At the r2SCAN meta-GGA level, the Fe₁₃Rh₃ (102) surface (P4/mmm, #123) shows a γ_surf of 2.5 J/m2.
At the r2SCAN meta-GGA level, the Ni₃RhSi₄ (011) surface (P2₁/m, #11) (nonmagnetic calculation) shows a γ_surf of 1.9 J/m2.
According to r2SCAN meta-GGA, the (110) surface of Rb4ZrTe4 (P42/nmc) has a γ_surf of 0.1 J/m2.
According to r2SCAN meta-GGA, the Sr₄LaO(BO₃)₃ (130) surface (Cm, #8) has a γ_surf of 0.9 J/m2.
At the r2SCAN meta-GGA level, the TcIr₄ (231) surface (I4/m, #87) shows a γ_surf of 3.0 J/m2.
At the r2SCAN meta-GGA level, the Mg₂Ge₃O₈ (311̄) surface (C2/m, #12) shows a γ_surf of 1.1 J/m2.
At the r2SCAN meta-GGA level, the LiMgAlMo₃O₁₂ (001) surface (P1̄, #2) shows a γ_surf of 0.3 J/m2.
At the r2SCAN meta-GGA level, the (111) surface of AgMgGaTe3 (Cc) shows a γ_surf of 0.4 J/m2.
At the r2SCAN meta-GGA level, the ScNi₄P₃ (102) surface (P4/mmm, #123) (nonmagnetic calculation) shows a γ_surf of 1.1 J/m2.
At the r2SCAN meta-GGA level, the ordered Mg₀.₇₅Zn₀.₂₅Te (331) surface (P4̄3m, #215) shows a γ_surf of 0.5 J/m2.
According to r2SCAN meta-GGA, the AgCdAlTe₃ (512̄) surface (Cm, #8) has a γ_surf of 0.3 J/m2.
At the r2SCAN meta-GGA level, the CaBeO₂ (011̄1) surface (P3₁21, #152) shows a γ_surf of 1.4 J/m2.
According to r2SCAN meta-GGA, the CaGdPd₂As₂ (011) surface (Pmn2₁, #31) has a γ_surf of 0.9 J/m2.
According to r2SCAN+rVV10, the (120) surface of AgHg2GaS4 (Pmn21) has a γ_surf of 0.3 J/m2.
At the r2SCAN+U level, the (211) surface of BeFe2O4 (Pnma) shows a γ_surf of 1.5 J/m2.
According to r2SCAN+rVV10, the AgMg₂InS₄ (100) surface (Pmn2₁, #31) has a γ_surf of 0.7 J/m2.